Q: What does PBEsol give for rhombohedral NiO (R3m) (remark: doubtful: two programs disagree under PBEsol)?
A: The DOS near EF (about ±0.2 eV) is 0.970 states/eV per atom.

Task: estimate the HSE06 result for tetragonal ScAu6Zn (P4/mmm).
Answer: DOS near EF (about ±0.2 eV) 0.301 states/eV per atom